Computed values

With HSE06, we obtain for MgCd7S4Se4 (space group P1) a computed largest energy gap near the Fermi level of 2.024 eV and a computed E_LUMO − E_HOMO of 2.024 eV.
With DSH, we obtain for a Cl atom occupying an O lattice site (ClO) (site 1 of 3) in YGaO₃ (space group C2/c) (1 in 24) a computed largest energy gap near the Fermi level of 3.520 eV, a computed E_LUMO − E_HOMO of 2.313 eV, a total spin magnetic moment of the cell of 1 μB and a maximum atom-resolved spin moment of 0.076 μB.
Calculations on ordered Mg₀.₅Zn₀.₅O (space group I-42d) (under +0.75% of biaxial strain in the (001) plane) with DD-RSH-CAM yield a computed largest energy gap near the Fermi level of 5.309 eV and a computed E_LUMO − E_HOMO of 5.309 eV. In the lab, Mg0.5Zn0.5O (alloy) shows a band gap of 4.5 eV (film).
With r²SCAN0, we obtain for a neutral O interstitial (Oᵢ) in SrPb₃Ti₄O₁₂ (space group Amm2) (40-atom cell) a computed largest energy gap near the Fermi level of 4.120 eV and a computed E_LUMO − E_HOMO of 4.120 eV.